{"compound": "ScPtIn2", "space_group": "Cmcm", "method": "r²SCAN", "avg. Bader charge (Sc) [e]": 1.59, "avg. Bader charge (Pt) [e]": -1.77, "avg. Bader charge (In) [e]": 0.09}
{"compound": "ZrTaCo2Ir2Zn2", "space_group": "P-4m2", "method": "r²SCAN", "avg. Bader charge (Zr) [e]": 1.65, "avg. Bader charge (Ta) [e]": 1.46, "avg. Bader charge (Co) [e]": -0.22, "avg. Bader charge (Ir) [e]": -1.61, "avg. Bader charge (Zn) [e]": 0.28}
{"compound": "Zr2V4Ga3C3", "space_group": "C2/c", "method": "r²SCAN", "avg. Bader charge (Zr) [e]": 1.61, "avg. Bader charge (V) [e]": 1.19, "avg. Bader charge (Ga) [e]": -0.79, "avg. Bader charge (C) [e]": -1.86}
{"compound": "CuAu5Zn4", "space_group": "P4/mmm", "method": "r²SCAN", "avg. Bader charge (Cu) [e]": 0.35, "avg. Bader charge (Au) [e]": -0.58, "avg. Bader charge (Zn) [e]": 0.63}
{"compound": "LaMg9Ag3", "space_group": "C2/m", "method": "r²SCAN", "avg. Bader charge (La) [e]": 1.07, "avg. Bader charge (Mg) [e]": 0.99, "avg. Bader charge (Ag) [e]": -3.25}
{"compound": "BaCu2Se2", "space_group": "Fddd", "method": "r²SCAN", "avg. Bader charge (Ba) [e]": 1.42, "avg. Bader charge (Cu) [e]": 0.32, "avg. Bader charge (Se) [e]": -1.04}
{"compound": "K4B2O5", "space_group": "C2/c", "method": "r²SCAN", "avg. Bader charge (K) [e]": 0.84, "avg. Bader charge (B) [e]": 2.38, "avg. Bader charge (O) [e]": -1.63}
{"compound": "La2Sc2O5", "space_group": "Imma", "method": "r²SCAN", "avg. Bader charge (La) [e]": 1.87, "avg. Bader charge (Sc) [e]": 1.66, "avg. Bader charge (O) [e]": -1.41}
{"compound": "Sr5Si2N6", "space_group": "C2/c", "method": "r²SCAN", "avg. Bader charge (Sr) [e]": 1.46, "avg. Bader charge (Si) [e]": 3.06, "avg. Bader charge (N) [e]": -2.24}
{"compound": "Ta3InC", "space_group": "Cmcm", "method": "r²SCAN", "avg. Bader charge (Ta) [e]": 0.91, "avg. Bader charge (In) [e]": -0.68, "avg. Bader charge (C) [e]": -2.07}
{"compound": "K2LiTiP2", "space_group": "Ibam", "method": "r²SCAN", "avg. Bader charge (K) [e]": 0.75, "avg. Bader charge (Li) [e]": 0.87, "avg. Bader charge (Ti) [e]": 1.41, "avg. Bader charge (P) [e]": -1.89}
{"compound": "ScMgRh4Al2", "space_group": "P4/mmm", "method": "r²SCAN", "avg. Bader charge (Sc) [e]": 1.58, "avg. Bader charge (Mg) [e]": 1.60, "avg. Bader charge (Rh) [e]": -1.68, "avg. Bader charge (Al) [e]": 1.77}
{"compound": "ZnSb2", "space_group": "P21/c", "method": "r²SCAN+rVV10", "avg. Bader charge (Zn) [e]": 0.32, "avg. Bader charge (Sb) [e]": -0.16}
{"compound": "Ti3Co2Rh", "space_group": "P4/mmm", "method": "r²SCAN", "avg. Bader charge (Ti) [e]": 1.35, "avg. Bader charge (Co) [e]": -1.28, "avg. Bader charge (Rh) [e]": -1.50}
{"compound": "LaAsSe", "space_group": "P21/m", "method": "r²SCAN+rVV10", "avg. Bader charge (La) [e]": 1.75, "avg. Bader charge (As) [e]": -0.54, "avg. Bader charge (Se) [e]": -1.21}
{"compound": "MnZrTaO6", "space_group": "P42nm", "method": "r²SCAN+U", "avg. Bader charge (Mn) [e]": 1.90, "avg. Bader charge (Zr) [e]": 2.70, "avg. Bader charge (Ta) [e]": 3.03, "avg. Bader charge (O) [e]": -1.27}
{"compound": "Fe3GaN", "space_group": "R-3m", "method": "r²SCAN", "avg. Bader charge (Fe) [e]": 0.52, "avg. Bader charge (Ga) [e]": -0.08, "avg. Bader charge (N) [e]": -1.49}
{"compound": "La8CoNiPt2", "space_group": "P2/m", "method": "r²SCAN", "avg. Bader charge (La) [e]": 1.03, "avg. Bader charge (Co) [e]": -1.90, "avg. Bader charge (Ni) [e]": -1.88, "avg. Bader charge (Pt) [e]": -2.23}
{"compound": "Sn5GeSe6", "space_group": "C2/m", "method": "r²SCAN+rVV10", "avg. Bader charge (Sn) [e]": 0.92, "avg. Bader charge (Ge) [e]": 0.70, "avg. Bader charge (Se) [e]": -0.88}
{"compound": "Hf4CuZn3", "space_group": "P4/mmm", "method": "r²SCAN", "avg. Bader charge (Hf) [e]": 1.13, "avg. Bader charge (Cu) [e]": -1.25, "avg. Bader charge (Zn) [e]": -1.09}
{"compound": "Ba2In2O5", "space_group": "Pmm2", "method": "r²SCAN", "avg. Bader charge (Ba) [e]": 1.56, "avg. Bader charge (In) [e]": 1.83, "avg. Bader charge (O) [e]": -1.35}
{"compound": "Co3SnB", "space_group": "Pm-3m", "method": "r²SCAN", "avg. Bader charge (Co) [e]": -0.01, "avg. Bader charge (Sn) [e]": 0.53, "avg. Bader charge (B) [e]": -0.50}
{"compound": "Y2Ga7", "space_group": "P-3m1", "method": "r²SCAN", "avg. Bader charge (Y) [e]": 1.57, "avg. Bader charge (Ga) [e]": -0.45}
{"compound": "Pd8Pt2Ga", "space_group": "C2/m", "method": "r²SCAN", "avg. Bader charge (Pd) [e]": -0.05, "avg. Bader charge (Pt) [e]": -0.19, "avg. Bader charge (Ga) [e]": 0.74}
{"compound": "Ca4Mn3AlO10", "space_group": "Pm", "method": "r²SCAN+U", "avg. Bader charge (Ca) [e]": 1.59, "avg. Bader charge (Mn) [e]": 1.76, "avg. Bader charge (Al) [e]": 2.55, "avg. Bader charge (O) [e]": -1.42}
{"compound": "RbCd2InBr6", "space_group": "C2/c", "method": "r²SCAN+rVV10", "avg. Bader charge (Rb) [e]": 0.86, "avg. Bader charge (Cd) [e]": 1.06, "avg. Bader charge (In) [e]": 0.74, "avg. Bader charge (Br) [e]": -0.62}
{"compound": "ZrRhIrIn", "space_group": "F-43m", "method": "r²SCAN", "avg. Bader charge (Zr) [e]": 1.76, "avg. Bader charge (Rh) [e]": -0.85, "avg. Bader charge (Ir) [e]": -1.48, "avg. Bader charge (In) [e]": 0.57}
{"compound": "PaTiCl6", "space_group": "C2/m", "method": "r²SCAN+U+rVV10", "avg. Bader charge (Pa) [e]": 2.47, "avg. Bader charge (Ti) [e]": 1.60, "avg. Bader charge (Cl) [e]": -0.68}
{"compound": "YZnGa", "space_group": "Immm", "method": "r²SCAN", "avg. Bader charge (Y) [e]": 1.62, "avg. Bader charge (Zn) [e]": -0.64, "avg. Bader charge (Ga) [e]": -0.97}
{"compound": "PrVGe3", "space_group": "P63/mmc", "method": "r²SCAN", "avg. Bader charge (Pr) [e]": 1.57, "avg. Bader charge (V) [e]": 0.87, "avg. Bader charge (Ge) [e]": -0.81}
{"compound": "Y3Ir6P5", "space_group": "Pmmn", "method": "r²SCAN", "avg. Bader charge (Y) [e]": 1.78, "avg. Bader charge (Ir) [e]": -0.62, "avg. Bader charge (P) [e]": -0.33}
{"compound": "Rb2Ag2SnTe4", "space_group": "Fmm2", "method": "r²SCAN+rVV10", "avg. Bader charge (Rb) [e]": 0.78, "avg. Bader charge (Ag) [e]": 0.12, "avg. Bader charge (Sn) [e]": 0.80, "avg. Bader charge (Te) [e]": -0.65}